Computed values

Compound; Space group; System; Theory; Remark; Result; measured
(10-10)-oriented Hf2AlB6 surface; P6/mmm, No. 191; thickness t = 18.5 Å; LDA; -; average DOS within approximately ±0.2 eV of the Fermi level 0.250 states/eV per atom; -
Ag2HgSe2; C2/m; neutral Hg interstitial, 35-atom cell; r2SCAN; -; largest atomic shift in the host crystal 0.797 Å; -
Pt9InSn2; P4/mmm; neutral Pt vacancy (site 3 of 4), 24-atom cell; r²SCAN+D3(BJ)-ATM; -; average DOS within approximately ±0.4 eV of the Fermi level 0.483 states/eV per atom; -
stannite Cu2CdGeSe4; I-42m; Sr substituting for Cd, 1 in 4; HSE06; -; "calculated widest gap in the density of states around EF 0.945 eV; calculated energy separation between the highest filled and lowest empty states 0.945 eV"; undoped Cu2CdGeSe4 (α, stannite type, I-42m): band gap = 1.29 eV
delafossite PdCoO2; R-3m, No. 166; -; r2SCAN; -; "cell length a 2.830 Å; c-axis length 17.77 Å; volumetric mass density 7.977 g cm⁻³; average nearest-neighbour interatomic distance 1.922 Å; mean separation ⟨d⟩ between cobalt and its 6 closest neighbors 1.897 Å"; a = 2.83, c = 17.743 Å (delafossite)
stannite Cu2ZnSiTe4; -; vanadium dopant on a Si site, substituted fraction x = 1/4; PBEsol; doubtful; substitution energy E_sub 0.38 eV; -
LaCuIn3; I4mm; (100) surface, 6.8 Å film; r2SCAN; -; work function φ 3.88 eV; -
MgCd7Si4; P-43m; -; MS-PBEl; -; "R(589 nm) 57.51 %; extinction coefficient κ (λ = 193 nm) 1.978"; -
(010)-oriented Fe2Hf3Si4 surface; C2/m, No. 12; thickness t = 3.9 Å; HSEsol; -; calculated energy band gap 0.00 eV; -
UOs2Si2; Fmmm; Sb substituting for Si, 1 in 16; PBEsol; -; substitution energy E_sub 2.20 eV; -
Ni2CuAl3; P4/mmm; Mn substituting for Cu, 1 in 4; PBEsol; -; "average DOS within approximately ±0.4 eV of the Fermi level 0.419 states/eV per atom; spin polarization near the Fermi level -3.01 %; highest spin moment of any atom 1.443 μB"; -
SrSiO3; Pm-3m, No. 221; Pb dopant on a Sr site (PbSr), substituted fraction x = 1/8; PBEsol+U; -; "calculated widest gap in the density of states around EF 2.832 eV; calculated energy separation between the highest filled and lowest empty states 2.832 eV"; -
Ti3Nb2Ru5; P-1; -; PBEsol; -; average DOS within approximately ±0.4 eV of the Fermi level 0.702 states/eV per atom; -
(010)-oriented ordered Hf0.5Ti0.5Ni surface; P2_1/m, No. 11; thickness t = 7.9 Å; r2SCAN; -; work function φ 4.14 eV; -
(100)-oriented SrBe2N2 surface; I4/mcm, No. 140; thickness t = 11.2 Å; revTPSS; doubtful: it includes the strain energy of another functional's geometry; surface energy σ 2.19 J/m^2; -
Ca2Zn2In; P4/mbm, No. 127; Sn dopant on an In site (SnIn), substituted fraction x = 1/6; OFR2; doubtful: it includes the strain energy of another functional's geometry; substitution energy E_sub -0.26 eV; -
(110)-oriented PbO2 surface; C2/m, No. 12; thickness t = 8.8 Å; HSE06; -; calculated energy band gap 1.41 eV; bulk PbO2 (β, P42/mnm): optical gap = 1.7 eV
CaIr4Si2; P4_2/mnm, No. 136; neutral Ir monovacancy (VIr), 28 atoms per supercell; rev-vdW-DF2; -; average DOS within approximately ±0.4 eV of the Fermi level 0.621 states/eV per atom; -
(100)-oriented Cd2ZnS2Te surface; Imm2, No. 44; thickness t = 6.2 Å; r²SCAN+D4; doubtful: the cells may differ in a second way, such as a distortion that only some of them made, so their differences needn't come from the stated change; surface energy σ 0.46 J/m^2; -
Sc2GeTe; R-3m; neutral O interstitial, 28-atom cell; r2SCAN; -; largest atomic shift in the host crystal 0.512 Å; -
ZrPd4Al3; R-3m; (10-10) surface, 5.0 Å film; HSEsol; -; calculated energy band gap 0.00 eV; -
NbW3S5Se3; P3m1, No. 156; neutral W monovacancy (VW) (site 3 of 3), 36 atoms per supercell; r²SCAN+D3(BJ); -; average DOS within approximately ±0.4 eV of the Fermi level 0.361 states/eV per atom; -
CuAlSTe; Cc, No. 9; Sb dopant on a Te site (SbTe), substituted fraction x = 1/8; PBEsol; doubtful: the moment doesn't fit the electron count, so bands are partly filled on this k-mesh; "cell spin magnetic moment 0.832 μB; highest spin moment of any atom 0.131 μB"; -
IrCuAl2; Cmme, No. 67; Si dopant on an Al site (SiAl) (12-fold site), substituted fraction x = 1/24; r2SCAN; -; average DOS within approximately ±0.4 eV of the Fermi level 0.133 states/eV per atom; -
BaMgAuZn; R3m, No. 160; -; PET-OMat-S (machine-learned potential); -; atomic volume 28.0 Å3/atom; -
MnFe; R-3m, No. 166; -; MEAM (force field); -; atomic volume 12.1 Å3/atom; -
famatinite Cu3SbS4; I-42m; Ta substituting for Sb, 1 in 4; PET-MAD-S 1.6 (machine-learned potential); -; substitution energy E_sub -2.72 eV; -
ordered KInAs0.25P0.75; P1, No. 1; -; HSE06; -; mean separation ⟨d⟩ between arsenic and its 3 closest neighbors 2.733 Å; -
InSb2O4Br; P4/mmm, No. 123; I dopant on a Br site (IBr), substituted fraction x = 1/4; r²SCAN+D3(BJ)-ATM; -; "calculated widest gap in the density of states around EF 1.329 eV; calculated energy separation between the highest filled and lowest empty states 1.329 eV"; -
Ir21AlCd2; Immm, No. 71; -; PET-MAD-S 1.6 (machine-learned potential); -; bulk modulus B0 259 GPa; -
(101)-oriented Ag9Cu surface; P4/mmm, No. 123; thickness t = 11.3 Å; PBEsol; doubtful; work function φ 4.35 eV; -
(311)-oriented Pd3In surface; Pm-3m, No. 221; thickness t = 6.0 Å; HISS; -; work function φ 4.61 eV; -